Computed values

Compound & Method & Remark & Result \\
\hline
lone Ta atom adsorbed on Cu(111) with both in-plane lattice constants expanded by 1.5% & transition-state theory on PBEsol & not checked against measurements; the prefactor is assumed, and may be tenfold off; only a scale, as the barrier is under 3 kT & single-path hopping rate in the most favorable direction at 25 °C 7.9e+11 s⁻¹; single-path hopping rate in the most favorable direction at 100 °C 1.5e+12 s⁻¹; single-path hopping rate in the most favorable direction at 250 °C 3.4e+12 s⁻¹; single-path hopping rate in the most favorable direction at 400 °C 5.6e+12 s⁻¹ \\
lone Ir atom adsorbed on Au(111) with both in-plane lattice constants expanded by 1.5% & transition-state theory on r2SCAN+rVV10 & not checked against measurements; functionals disagree on its spin; only a scale, as the barrier is under 3 kT & single-path hopping rate in the most favorable direction at 250 °C 1.8e+11 s⁻¹; single-path hopping rate in the most favorable direction at 400 °C 3.2e+11 s⁻¹ \\
Pd adatom on single-layer 1T-HfS$_{2}$ & transition-state theory on HSE06//r2SCAN+rVV10 with r2SCAN+rVV10's prefactor & the same calculation in r2SCAN+rVV10 missed its lab check on barriers & single-path hopping rate in the most favorable direction at 25 °C 300 s⁻¹; single-path hopping rate in the most favorable direction at 100 °C 31000 s⁻¹; single-path hopping rate in the most favorable direction at 250 °C 5.9e+06 s⁻¹; single-path hopping rate in the most favorable direction at 400 °C 1.1e+08 s⁻¹ \\
lone Mn adatom on 3% biaxially compressed Rh(111) & transition-state theory on RPBE with PBEsol's prefactor & not checked against measurements; only a scale, as the barrier is under 3 kT & single-path hopping rate in the most favorable direction at 100 °C 1.1e+11 s⁻¹; single-path hopping rate in the most favorable direction at 250 °C 2.6e+11 s⁻¹; single-path hopping rate in the most favorable direction at 400 °C 4.1e+11 s⁻¹ \\
lone Al atom adsorbed on Ag(111) with both in-plane lattice constants expanded by 3% & transition-state theory on r2SCAN+rVV10 & not checked against measurements; only a scale, as the barrier is under 3 kT & single-path hopping rate in the most favorable direction at 25 °C 7.1e+11 s⁻¹; single-path hopping rate in the most favorable direction at 100 °C 9.4e+11 s⁻¹; single-path hopping rate in the most favorable direction at 250 °C 1.3e+12 s⁻¹; single-path hopping rate in the most favorable direction at 400 °C 1.5e+12 s⁻¹ \\
one Mn adatom on Si(111):F (one F on each surface Si) & transition-state theory on r2SCAN+rVV10 & this method missed its lab check on barriers; functionals disagree on its spin; an idealized termination; only a scale, as the barrier is under 3 kT & single-path hopping rate in the most favorable direction at 400 °C 1.1e+11 s⁻¹ \\
lone Ni ad-atom on Ir(110) & transition-state theory on RPBE with PBEsol's prefactor & the same calculation in r2SCAN+rVV10 missed its lab check on barriers & single-path hopping rate in the most favorable direction at 25 °C 15 s⁻¹; single-path hopping rate in the most favorable direction at 100 °C 2600 s⁻¹; single-path hopping rate in the most favorable direction at 250 °C 910000 s⁻¹; single-path hopping rate in the most favorable direction at 400 °C 2.3e+07 s⁻¹ \\
lone Rh ad-atom on Nb(110) & transition-state theory on PBEsol with r2SCAN+rVV10's prefactor & the same calculation in r2SCAN+rVV10 missed its lab check on barriers & single-path hopping rate in the most favorable direction at 25 °C 3300 s⁻¹; single-path hopping rate in the most favorable direction at 100 °C 180000 s⁻¹; single-path hopping rate in the most favorable direction at 250 °C 1.7e+07 s⁻¹; single-path hopping rate in the most favorable direction at 400 °C 2.1e+08 s⁻¹ \\
a single Pt adatom on W(211) & transition-state theory on RPBE with PBEsol's prefactor & the same calculation in r2SCAN+rVV10 missed its lab check on barriers & single-path hopping rate in the most favorable direction at 25 °C 520000 s⁻¹; single-path hopping rate in the most favorable direction at 100 °C 9.8e+06 s⁻¹; single-path hopping rate in the most favorable direction at 250 °C 2.8e+08 s⁻¹; single-path hopping rate in the most favorable direction at 400 °C 1.8e+09 s⁻¹ \\
a single Cu adatom on Ta(110) with Cr in a quarter of its top layer & transition-state theory on RPBE with PBEsol's prefactor & not checked against measurements; the added element's arrangement is assumed & single-path hopping rate in the most favorable direction at 25 °C 7600 s⁻¹; single-path hopping rate in the most favorable direction at 100 °C 370000 s⁻¹; single-path hopping rate in the most favorable direction at 250 °C 3.2e+07 s⁻¹; single-path hopping rate in the most favorable direction at 400 °C 3.7e+08 s⁻¹ \\
lone Mn adatom on 3% biaxially compressed Pt(111) & transition-state theory on r2SCAN+rVV10 & not checked against measurements; only a scale, as the barrier is under 3 kT & single-path hopping rate in the most favorable direction at 250 °C 1.4e+11 s⁻¹; single-path hopping rate in the most favorable direction at 400 °C 2.7e+11 s⁻¹ \\
individual In adatom on the (2×1) reconstruction of Ge(100) with all dimer atoms singly H-terminated & transition-state theory on r2SCAN+rVV10 & this method missed its lab check on barriers; may depend on the cell and k-mesh & single-path hopping rate in the most favorable direction at 25 °C 3.9e+08 s⁻¹; single-path hopping rate in the most favorable direction at 100 °C 1.8e+09 s⁻¹; single-path hopping rate in the most favorable direction at 250 °C 1e+10 s⁻¹; single-path hopping rate in the most favorable direction at 400 °C 2.6e+10 s⁻¹ \\
one Ru adatom on graphene stretched biaxially by 1.5% & transition-state theory on PBEsol with r2SCAN+rVV10's prefactor & the same calculation in r2SCAN+rVV10 missed its lab check on barriers & single-path hopping rate in the most favorable direction at 25 °C 0.021 s⁻¹; single-path hopping rate in the most favorable direction at 100 °C 19 s⁻¹; single-path hopping rate in the most favorable direction at 250 °C 46000 s⁻¹; single-path hopping rate in the most favorable direction at 400 °C 3.5e+06 s⁻¹ \\
V/Ti(0001) (single adatom) & transition-state theory on r2SCAN+rVV10 with PBEsol's prefactor & this method missed its lab check on barriers; only a scale, as the barrier is under 3 kT & single-path hopping rate in the most favorable direction at 25 °C 6.3e+11 s⁻¹; single-path hopping rate in the most favorable direction at 100 °C 8e+11 s⁻¹; single-path hopping rate in the most favorable direction at 250 °C 1.1e+12 s⁻¹; single-path hopping rate in the most favorable direction at 400 °C 1.2e+12 s⁻¹ \\
single Sn adatom on one-layer WSe$_{2}$ & transition-state theory on r2SCAN+rVV10 & this method missed its lab check on barriers & single-path hopping rate in the most favorable direction at 25 °C 710000 s⁻¹; single-path hopping rate in the most favorable direction at 100 °C 1e+07 s⁻¹; single-path hopping rate in the most favorable direction at 250 °C 2.1e+08 s⁻¹; single-path hopping rate in the most favorable direction at 400 °C 1.1e+09 s⁻¹ \\
lone N ad-atom on Ru(10-10) & transition-state theory on PBEsol & the same calculation in r2SCAN+rVV10 missed its lab check on barriers & single-path hopping rate in the most favorable direction at 25 °C 34 s⁻¹; single-path hopping rate in the most favorable direction at 100 °C 6900 s⁻¹; single-path hopping rate in the most favorable direction at 250 °C 2.9e+06 s⁻¹; single-path hopping rate in the most favorable direction at 400 °C 8.4e+07 s⁻¹ \\
Zr_1 on clean MgO(100) & transition-state theory on r2SCAN+rVV10 & this method missed its lab check on barriers; assumes that the spin changes freely along the path; functionals disagree on its spin & single-path hopping rate in the most favorable direction at 25 °C 22 s⁻¹; single-path hopping rate in the most favorable direction at 100 °C 3500 s⁻¹; single-path hopping rate in the most favorable direction at 250 °C 1.2e+06 s⁻¹; single-path hopping rate in the most favorable direction at 400 °C 2.9e+07 s⁻¹ \\
lone Sb ad-atom on Mg(0001) & transition-state theory on r2SCAN+rVV10 & this method missed its lab check on barriers & single-path hopping rate in the most favorable direction at 25 °C 2.2e+10 s⁻¹; single-path hopping rate in the most favorable direction at 100 °C 5.5e+10 s⁻¹ \\
Nb_1 on clean TaC(100) & transition-state theory on RPBE with r2SCAN+rVV10's prefactor & the same calculation in r2SCAN+rVV10 missed its lab check on barriers & single-path hopping rate in the most favorable direction at 25 °C 4e+08 s⁻¹; single-path hopping rate in the most favorable direction at 100 °C 2.1e+09 s⁻¹; single-path hopping rate in the most favorable direction at 250 °C 1.4e+10 s⁻¹; single-path hopping rate in the most favorable direction at 400 °C 4.2e+10 s⁻¹ \\
Sn adatom on single-layer 1T-PtS$_{2}$ & transition-state theory on PBEsol with r2SCAN+rVV10's prefactor & the same calculation in r2SCAN+rVV10 missed its lab check on barriers; only a scale, as the barrier is under 3 kT & single-path hopping rate in the most favorable direction at 25 °C 2.4e+11 s⁻¹; single-path hopping rate in the most favorable direction at 100 °C 4e+11 s⁻¹; single-path hopping rate in the most favorable direction at 250 °C 7.1e+11 s⁻¹; single-path hopping rate in the most favorable direction at 400 °C 9.9e+11 s⁻¹ \\
a single Cr adatom on 4H-SiC(0001), with one H on each top Si atom & transition-state theory on r2SCAN+rVV10 & this method missed its lab check on barriers; the search for paths was incomplete; a saddle lies slightly off the traced path; only a scale, as the barrier is under 3 kT & single-path hopping rate in the most favorable direction at 25 °C 3.7e+11 s⁻¹; single-path hopping rate in the most favorable direction at 100 °C 4.7e+11 s⁻¹; single-path hopping rate in the most favorable direction at 250 °C 6.2e+11 s⁻¹; single-path hopping rate in the most favorable direction at 400 °C 7.3e+11 s⁻¹ \\
B adatom on single-layer 1T-ZrS$_{2}$ & transition-state theory on HSE06//r2SCAN+rVV10 with r2SCAN+rVV10's prefactor & the same calculation in r2SCAN+rVV10 missed its lab check on barriers; the program warned about an electronic state; may depend on the cell and k-mesh & single-path hopping rate in the most favorable direction at 25 °C 140000 s⁻¹; single-path hopping rate in the most favorable direction at 100 °C 5.3e+06 s⁻¹; single-path hopping rate in the most favorable direction at 250 °C 3.4e+08 s⁻¹; single-path hopping rate in the most favorable direction at 400 °C 3.4e+09 s⁻¹ \\
a single Ge adatom on Fe(100) & transition-state theory on RPBE & the same calculation in r2SCAN+rVV10 missed its lab check on barriers & single-path hopping rate in the most favorable direction at 25 °C 0.0016 s⁻¹; single-path hopping rate in the most favorable direction at 100 °C 2.0 s⁻¹; single-path hopping rate in the most favorable direction at 250 °C 6300 s⁻¹; single-path hopping rate in the most favorable direction at 400 °C 550000 s⁻¹ \\
lone Bi ad-atom on Al(110) & transition-state theory on r2SCAN+rVV10 & this method missed its lab check on barriers & single-path hopping rate in the most favorable direction at 25 °C 3.3 s⁻¹; single-path hopping rate in the most favorable direction at 100 °C 670 s⁻¹; single-path hopping rate in the most favorable direction at 250 °C 290000 s⁻¹; single-path hopping rate in the most favorable direction at 400 °C 8.3e+06 s⁻¹ \\